First-principles data

| compound | system | theory | remark | result |
|---|---|---|---|---|
| amorphous Si3N4 with 4.3 NH2 and 4.3 NH per nm², carrying the product of Ru(tmm)(CO)3 → Ru(tmm)(CO)2* + CO | reaction Ru(tmm)(CO)2* + H2 → RuH(CO)2(tmm·H)* (and then RuC6H8O2 leaves to the gas), 1.16 nm² cell | r2SCAN+rVV10 | not checked against measurements; its edge-sharing tetrahedra may be unusually reactive; one patch of a glass that a learned potential made; the slab has a lower form | activation barrier (from the adsorbed state) 1.00 eV; transition-state energy (relative to the separated reactants) 0.90 eV; reaction energy (from the separated reactants to the adsorbed products, with the surface annealed) -0.22 eV; reaction energy (from the separated reactants to the separated products, with the surface annealed) 0.38 eV; desorption energy of the gaseous product 0.61 eV |
| bare W(110) | reaction SiMe2Cl2 → SiC2H6* + Cl* + Cl* (SiMe2Cl2 = dichlorodimethylsilane), 1.13 nm² cell | rev-vdW-DF2//r2SCAN+rVV10 | r2SCAN+rVV10 missed its lab check on barriers | activation barrier (from the adsorbed state) 0.38 eV; transition-state energy (relative to the separated reactants) -0.30 eV |